Ca4Zn (I4/m) was studied in PBEsol (remark: without LO-TO splitting), where its highest Γ-point phonon frequency equals 175 1/cm.
Within r2SCAN, HfTiPd2W2 (Imm2) (+2.25% uniaxial strain along [010]) is found to have a softest optical mode frequency at q = 0 (negative if unstable) of -39.58 1/cm.
Within r²SCAN+D3(BJ), Y2WN4 (yttrium tungsten nitride) (Fddd) is found to have a directional harmonic mean hole mass ⟨1/mh*⟩⁻¹ of 1.428 m0.
Mg3RbKGeP4 (P2) (+2.4% strain along [001], no Poisson relaxation) was studied in r2SCAN, where its total energy per atom referenced to zero strain equals 1.580 meV per atom and its axial stress under uniaxial loading (tensile positive) equals 0.810 GPa.
Within HSE06, intermetallic YZnSn2 (P4/nmm) (under biaxial strain of +1% in the (001) plane, other dimensions fixed) is found to have a calculated bandgap of 0.00 eV.
Within MACE-MPA-0 (machine-learned potential), ZrNbGe2Sb2 (P4mm) (-3% biaxial strain in the (001) plane) is found to have a volume of 19.3 A^3/atom.
CoB2 (cobalt boride) (Pmmn) was studied in MS-B86bl, where its calculated bandgap equals 0.00 eV.
intermetallic Cs2K2BeBi2 (R-3m) was studied in r2SCAN, where its formation energy from the elements equals -0.41 eV atom⁻¹.
Within mBEEF, KLiPdF6 (potassium lithium palladium fluoride) (P312) is found to have a volume of 15.1 A^3/atom.
Within MACE-MPA-0 (machine-learned potential), Nb4WMo (P-3m1) is found to have a compression modulus of 223 GPa.
Bi12SnO20 (I23) was studied in r2SCAN, where its average electron effective mass equals 0.60 m0.
SrSnF6 (strontium tin fluoride) (R-3m) was studied in PBEsol, where its volume equals 13.8 A^3/atom.